DFT results

Within PBEsol, single-layer NbOBr2 with the NbOI2-type structure (at +4% strain along the halogen-bridged axis with the other axis held, relaxed from a polar start) (remark: the same calculation in r2SCAN+rVV10 missed its lab check) is found to have a polar displacement of the metals along the metal-oxygen chain axis of 0.096 Å.

single-layer NbOCl2 with the NbOI2-type structure (at +1% biaxial strain, relaxed from a polar start) was studied in LDA (remark: the same calculation in r2SCAN+rVV10 missed its lab check), where its polar displacement of the metals along the metal-oxygen chain axis equals 0.104 Å.